Computed values

| Formula | Symmetry | Theory | Remark | Magnetic moment per atom [μB per atom] |
|---|---|---|---|---|
| Mo5 O8 Sr1 | No. 14 | HSE06 | - | 0.0 |
| As2 Rh3 Y1 | No. 12 | r2SCAN | - | 0.0 |
| Ir1 Nd3 | No. 62 | r2SCAN | 4f moments left out; the magnetic order is undecided | 0.1 |
| rock-salt PbTe | No. 225 | vdW-DF-cx | - | 0.0 |
| Al1 Fe4 Si3 | No. 123 | PBEsol | - | 0.0 |
| Al3 C1 N3 Si1 | No. 6 | HSE06 | - | 0.0 |
| Pt2InSb | P-6m2 | r2SCAN | - | 0.0 |
| C32 Ge1 Ni7 O32 | No. 146 | r2SCAN+rVV10 | the magnetic order is undecided | 0.0 |
| Mo15 Se19 Sn3 | No. 11 | r2SCAN | - | 0.0 |
| O4 Si1 V2 | No. 12 | r2SCAN+U | - | 0.0 |
| Ba1 O3 Zn2 | No. 36 | HSE06 | - | 0.0 |
| Bi1 Na5 O5 | No. 12 | r2SCAN | - | 0.0 |
| LaMg2Bi2 | P-3m1 | r2SCAN+rVV10 | - | 0.0 |
| P2 Pr1 Rh2 | No. 129 | r2SCAN | 4f moments left out | 0.0 |
| Ga2 Pd1 Y1 | No. 63 | r2SCAN+rVV10 | - | 0.0 |
| Cd4 Mn1 S4 Se1 | No. 82 | r2SCAN+rVV10 | the magnetic order is undecided | 0.5 |
| Cs1 O8 P2 Re1 | No. 147 | r2SCAN | the magnetic order is undecided | 0.0 |
| HfTi2AlN | Cmcm | r2SCAN | - | 0.0 |
| tetragonal tungsten bronze Ba$_3$Nb$_5$O$_{15}$ | - | r2SCAN+rVV10 | - | 0.0 |
| Bi2Se | P-3m1 | r2SCAN+D4 | - | 0.0 |
| Li1 Mg1 O4 V1 | No. 63 | r2SCAN+rVV10 | - | 0.0 |
| O12 Re1 Sc6 | No. 148 | r2SCAN+rVV10 | the magnetic order is undecided | 0.0 |
| K2 S3 Ti1 | No. 15 | r2SCAN+rVV10 | - | 0.0 |
| Mg4 Se3 Te1 | No. 160 | HSE06 | - | 0.0 |
| YB3O6 | C2/c | r2SCAN+rVV10 | - | 0.0 |
| B2 Se4 Zn1 | No. 82 | r2SCAN+rVV10 | - | 0.0 |
| B2 O6 Sc1 Tm1 | No. 148 | r2SCAN | 4f moments left out | 0.0 |
| Cu1 Na1 Sn3 | No. 107 | r2SCAN | - | 0.0 |
| Ga3 Mg1 Sr2 | No. 8 | HSE06 | - | 0.0 |
| Pb3O4 | P42/mbc | r2SCAN | - | 0.0 |
| Au1 Te4 Y5 | No. 87 | r2SCAN | - | 0.0 |
| B31 Ga1 N32 | No. 44 | HSE06+D3 | - | 0.0 |